Calculated properties

* amorphous SiOCN with 11 at.% H (Si40O40N18C10H14 model), reaction Si-C + HBr → Si-Br + H-C of one molecule with one Si-C bond, lowest found in a search over such bonds: PBE0-D3(BJ) on r²SCAN+rVV10 geometries (remark: the same calculation in r2SCAN+rVV10 missed its lab check on reaction energies; the glass is a bond-switching model) ΔE_rxn (vs. free molecule + empty glass, negative = favourable) -2.89 eV
* MoC (P-6m2, no. 187), Sn_i diffusion: DFT-r2SCAN QB(Sn, TS) from Bader charge analysis 0.60 e, magnetic moment of Sn at the transition state 0 μB, V_rel (saddle point) 26.8 Å³, d_min(Sn-C) at the TS 2.00 Å, d_min(Sn-Mo) at the TS 2.39 Å
* amorphous Ga-Zn oxide (Ga:Zn = 1:2), Zn atom (bonded to 4 O; 3.79 Å from the defect) at an O vacancy holding two H (charge 0; as two H on metals; the missing O was bonded to 2 Ga and 1 Zn; nearest metals Zn at 1.7 Å, Ga at 2.3 Å, Ga at 2.3 Å, Zn at 3.4 Å and Ga at 3.4 Å): DFT-r2SCAN (remark: such values missed their lab check; a learned potential made the glass) ⁶⁷Zn C_Q 32.1 MHz, asymmetry ηQ of the quadrupole coupling tensor 0.61
* HCHO on rhodium(111) with a Me-amd precoverage of 2.5 per nm², 1.57 nm² cell, Me-amd: N,N'-dimethylacetamidinate: rev-vdW-DF2 shortest interfacial C–Rh bond, adsorbate C to surface Rh 2.08 Å, shortest interfacial O–Rh bond, adsorbate O to surface Rh 2.17 Å, d(C–H) in the adsorbate 1.11 Å, d(C–O) in the adsorbate 1.39 Å